## TiTa2W4 (space group C2/m)
PET-OMAD-S (machine-learned potential) results
minimum optical phonon frequency ω_min at the Γ point (imaginary modes negative): 100.2 1/cm

## Zr2Ag2Mg3Sn (space group Fmmm)
DFT (r2SCAN) results
formation energy per atom: -0.15 eV atom⁻¹

## HfCoGe2 (space group P4/nmm)
DFT (r2SCAN) results
elastic modulus C33: 201.3 GPa
elastic modulus C44: 103.7 GPa
Poisson's ratio (Voigt–Reuss–Hill average): 0.247
speed of sound (longitudinal, polycrystalline): 5.069 km s⁻¹
polycrystalline shear wave velocity: 2.938 km s⁻¹
Debye temperature from elastic wave velocities: 388.4 K

## KAg2AsO4 (space group I222)
DFT (r2SCAN) results
polycrystalline shear wave velocity: 1.996 km s⁻¹
Debye temperature from elastic wave velocities: 268.6 K

## Al2B4SbAs5 (space group Cm)
hybrid DFT (HSE06) results
DOS within ~0.4 eV of EF: 0.073 states/eV per atom

## PbTiAs2O8 (space group C2/m)
hybrid DFT (HSE06) results
computed VBM–CBM gap: 3.91 eV

## Mg5BeNiSe8 (space group Immm)
GW (G₀W₀@HSE06) results
computed VBM–CBM gap: 1.50 eV

## Ba3SrMg2Si4O14 (space group Cm), ε_[010] = +1%, uniaxial
hybrid DFT (HSE06) results
d_max from Ba to its first coordination shell: 2.955 angstrom
average transverse strain: -0.272 %